DFT results

[HSE12s] ZrPtSi [P63mc], (10-10) surface, 10.9 Å film (remark: doubtful: it includes the strain energy of another functional's geometry): surface energy = 2.1 J/m²
[r²SCAN] Rh5NbZr6 [C2/m, No. 12], Mn_Zr (next to 2 Nb and 6 Rh), 1/12 substitution: density of states N(E) averaged over approximately EF ± 0.4 eV = 0.682 states/eV per atom, spin polarization near EF = 7.39 %, net magnetic moment of the simulation cell (spin only) = 4.682 Bohr magnetons, max. atomic spin moment ms = 4.146 Bohr magnetons
[r²SCAN] ZnMn2C [P63/mmc, No. 194], neutral v_Mn, supercell size: 32 atoms: average outward relaxation of the first-neighbor shell around the defect = 0.047 Å, largest host-atom relaxation distance = 0.100 Å
[TM] BiAg2Pd5 [C2/m, No. 12]: density of states N(E) averaged over approximately EF ± 0.4 eV = 0.443 states/eV per atom
[DFT-LDA] rock-salt CaO [Fm-3m], Cd substituting for Ca, 1 in 16 (remark: doubtful: it includes the strain energy of another functional's geometry): substitution energy = 4.0 eV
[HSE] Cu2CdSiS4 [Pmn21], Pt substituting for Cd, 1 in 4: theoretical largest energy gap near the Fermi level = 1.327 eV, theoretical E_gap (HOMO-LUMO) = 0.560 eV [measured: undoped Cu2CdSiS4 (orthorhombic, Pmn21): band gap 2.45 eV]
[GGA-PBEsol] SnTe2 [P-3m1], (0001) surface, 17.1 Å film: surface energy = 0.2 J/m²
[HSE] Zn2Rh2Y(100) [P4/mbm, No. 127], 14.4 Å thick film: theoretical band gap = 0.0 eV
[HISS] InZrSc2, film, in (100) orientation,, film thickness ca. 13 Å, Miller indices {110} in the underlying tetragonal lattice, Li substitution at the outermost Sc positions: work function = 3.3 eV
[HSE] Pb6Te3Se2S [Pmm2]: crystallographic density Dx = 7.919 g/cm^3, mean nearest-neighbour (NN) spacing = 3.062 Å, lattice constant a = 4.440 Å, cell parameter along the b axis = 6.359 Å, unit-cell edge length c = 13.49 Å, Se–neighbour distance averaged over the 6 closest atoms = 3.127 Å
[r²SCAN] RhIr3V6 [Amm2, No. 38]: Ir–neighbour distance averaged over the 4 closest atoms = 2.529 Å
[r²SCAN] Sc2RuNi [Fm-3m], Zr substituting for Sc, 1 in 16: density of states N(E) averaged over approximately EF ± 0.4 eV = 0.447 states/eV per atom
[HSE] Cd2Gd(11-20) [P6/mmm, No. 191], 9.8 Å thick film (remark: doubtful: it includes the strain energy of another functional's geometry): surface energy = 1.0 J/m²
[HSE] Ru6NbTa2Ti3 [I4/mmm, No. 139], neutral v_Ru (next to 2 Nb, 2 Ta and 4 Ti), supercell size: 24 atoms: density of states N(E) averaged over approximately EF ± 0.4 eV = 0.408 states/eV per atom
[GGA-PBEsol] InMgCa(001) [Pnma, No. 62], 4.4 Å thick film: density of states N(E) averaged over approximately EF ± 0.2 eV = 1.192 states/eV per atom
[r²SCAN+SOC] TaZr2C2 [C2/c, No. 15], neutral Zr_i, supercell size: 30 atoms: density of states N(E) averaged over approximately EF ± 0.4 eV = 0.352 states/eV per atom
[GGA-PBEsol] Hg4MgS3Se2 [F222, No. 22]: mean atomic volume = 26 Å³ per atom
[HSE] Ba2MgGa7 [P-4m2]: bulk modulus B = 48 GPa
[MACE-MPA-0 (machine-learned potential)] AuCu3Rb4O8 [Cm, No. 8]: mean atomic volume = 21 Å³ per atom
[GGA-PBEsol] Ta4SnC2As [P-6m2], neutral Ta interstitial, 32-atom cell: density of states N(E) averaged over approximately EF ± 0.4 eV = 0.356 states/eV per atom
[HISS] BiMgS2Br, film, in (100) orientation,, ~13 Å thick, indexed on the ordered crystal's axes: theoretical minimum direct energy gap = 2.324 eV
[GGA-PBEsol] Al2Ga3P3Sb2 [Cm, No. 8], neutral Cu_i, 30-site supercell, all Δμ = 0 relative to the elemental phases: formation energy E_f = 1.6 eV
[r²SCANh] Ni2GeO4 [I41/amd, No. 141], Si_Ge, 1/4 substitution: theoretical largest energy gap near the Fermi level = 3.576 eV, theoretical E_gap (HOMO-LUMO) = 3.576 eV, net magnetic moment of the simulation cell (spin only) = 16 Bohr magnetons, max. atomic spin moment ms = 1.704 Bohr magnetons
[mBEEF] HfPdSi [P21/m], (010) surface, 7.8 Å film (remark: doubtful: it includes the strain energy of another functional's geometry): surface energy = 2.2 J/m²